Within DFT-PBEsol, MgCdGe (F-43m, #216) (+2.25% uniaxial deformation along [111]) is found to have an energy relative to the unstrained cell of 1.641 meV/atom and a uniaxial stress, positive in tension of 1.152 GPa.

Ba2In5Al3 (P-4m2, #115) ((001) in-plane biaxial strain of -1.5%) was studied in DFT (r2SCAN), where its energy relative to the unstrained cell equals 3.562 meV/atom and its mean in-plane stress, positive in tension equals -1.351 GPa.

Within HISS, Na2VS2F (C2/m, #12) (+1.12% shear deformation between [010] and [100]) is found to have an energy relative to the unstrained cell of 0.261 meV/atom and a shear stress of 0.455 GPa.

rock-salt YN ((110) in-plane biaxial strain of +0.8%) was studied in DFT (LDA), where its energy relative to the unstrained cell equals 2.137 meV/atom and its mean in-plane stress, positive in tension equals 3.106 GPa.

Within GFN1-xTB (tight binding), Ga3AlPAs3 (P3m1, #156) ((10-10) plane strained biaxially by +2%, remaining dimensions unchanged) is found to have an energy relative to the unstrained cell of 7.642 meV/atom and a mean in-plane stress, positive in tension of 2.609 GPa.

Within SevenNet-l3i5 (machine-learned potential), Zr3O (P6_322, #182) ((0001) plane strained biaxially by +1%, remaining dimensions unchanged) is found to have an energy relative to the unstrained cell of 2.631 meV/atom and a mean in-plane stress, positive in tension of 2.299 GPa.

IrPtGe2Si2 (R-3m, #166) ((0001) in-plane biaxial strain of -1.2%) was studied in MACE-MPA-0 (machine-learned potential), where its energy relative to the unstrained cell equals 2.322 meV/atom and its mean in-plane stress, positive in tension equals -1.812 GPa.

Within PET-OMat-S (machine-learned potential), MnAlB (C2/m) (+1.2% biaxial strain in the (001) plane) is found to have an energy relative to the unstrained cell of 2.443 meV/atom and a mean in-plane stress, positive in tension of 3.121 GPa.

Within EAM (force field), Pt3Cu4 (R3m, #160) ((10-10) plane strained biaxially by +3%, remaining dimensions unchanged) is found to have an energy relative to the unstrained cell of 24.21 meV/atom and a mean in-plane stress, positive in tension of 9.176 GPa.

AuZn5 (P2_1/m, #11) ((010) in-plane biaxial strain of -1.5%) was studied in PET-OMat-S (machine-learned potential), where its energy relative to the unstrained cell equals 1.773 meV/atom and its mean in-plane stress, positive in tension equals -1.199 GPa.

Within PET-OMAD-S (machine-learned potential), BaCaCdSb2 (Cmc21) (+3% uniaxial strain along [100], other dimensions held) is found to have an energy relative to the unstrained cell of 6.804 meV/atom and a uniaxial stress, positive in tension of 2.203 GPa.

Within SevenNet-0 (machine-learned potential), NiGe4 (P3_121, #152) ((0001) in-plane biaxial strain of -1%) is found to have an energy relative to the unstrained cell of 0.719 meV/atom and a mean in-plane stress, positive in tension of -0.690 GPa.

La5Y3Sb8 (R-3m, #166) ((0001) in-plane biaxial strain of +2.25%) was studied in DFT (r2SCAN), where its energy relative to the unstrained cell equals 9.510 meV/atom and its mean in-plane stress, positive in tension equals 2.020 GPa.

moganite (SiO2) (+4.5% shear deformation between [010] and [001]) was studied in BKS (force field) (remark: doubtful), where its energy relative to the unstrained cell equals 1.872 meV/atom and its shear stress equals 1.103 GPa.

Fe2P-type Pd2Si ((10-10) in-plane biaxial strain of -2%) was studied in PET-OMAD-S (machine-learned potential), where its energy relative to the unstrained cell equals 6.283 meV/atom and its mean in-plane stress, positive in tension equals -3.902 GPa.

Ti2InN (R3m, #160) ((11-20) plane strained biaxially by -4.5%, remaining dimensions unchanged) was studied in PET-OMAD-S (machine-learned potential), where its energy relative to the unstrained cell equals 66.94 meV/atom and its mean in-plane stress, positive in tension equals -19.18 GPa.

LuScCu2O2Se2 (P4mm) (-3% uniaxial strain along [110]) was studied in SevenNet-0+D3(BJ) (machine-learned potential), where its energy relative to the unstrained cell equals 5.825 meV/atom and its uniaxial stress, positive in tension equals -4.277 GPa.

Within PET-OMAD-S (machine-learned potential), HfTa4W5 (P4/mmm, #123) (+3.6% shear deformation between [100] and [001]) is found to have an energy relative to the unstrained cell of 3.757 meV/atom and a shear stress of 2.022 GPa.

Within MACE-MPA-0 (machine-learned potential), Sc2TaNbO8 (Pnc2, #30) ((001) in-plane biaxial strain of +2.4%) is found to have an energy relative to the unstrained cell of 13.82 meV/atom and a mean in-plane stress, positive in tension of 7.583 GPa.

AgCo4 (I4/m) (-1.5% biaxial strain in the (001) plane) was studied in DFT-PBEsol, where its energy relative to the unstrained cell equals 3.523 meV/atom and its mean in-plane stress, positive in tension equals -3.261 GPa.

Within PET-OMat-S (machine-learned potential), Mg3Y2Co2 (Cmmm, #65) (+1.2% shear deformation between [100] and [010]) is found to have an energy relative to the unstrained cell of 0.316 meV/atom and a shear stress of 0.388 GPa.

C14H14N4O6 (P-1, #2) (ε = +3% along [100], all other strain components zero) was studied in r2SCAN+D3(BJ), where its energy relative to the unstrained cell equals 0.509 meV/atom and its uniaxial stress, positive in tension equals 0.598 GPa.

YIrAgAl5 (C2/m, #12) (+2% uniaxial deformation along [010]) was studied in SevenNet-0 (machine-learned potential), where its energy relative to the unstrained cell equals 1.465 meV/atom and its uniaxial stress, positive in tension equals 1.190 GPa.

Within DFT (r2SCAN), Y2C3N6 (R-3c, #167) ((0001) in-plane biaxial strain of +3.6%) is found to have an energy relative to the unstrained cell of 11.56 meV/atom and a mean in-plane stress, positive in tension of 3.296 GPa.